Crystal & System & Functional & Remark & ε(0/-1) − E$_{VBM}$ (monolayer WSe$_{2}$) [eV] & Transition level below conduction band of monolayer WSe2 (0/-1) [eV] & Trap energy E$_{T}$ − E$_{V}$ for the 0/-1 transition, with respect to the a-HfO$_{2}$ valence band [eV] & Conduction band minimum of amorphous HfO$_{2}$ minus the (0/-1) charge transition level [eV] \\
\hline
O DB with two Hf back bonds near the amorphous HfO$_{2}$/monolayer WSe$_{2}$ interface & 1.6 Å deep in a-HfO$_{2}$, measured from interface 1 & HSE06+D3(BJ) & one site in one model; one charge is only metastable; this method missed its lab check & -0.89 & 2.64 & 1.47 & 4.08 \\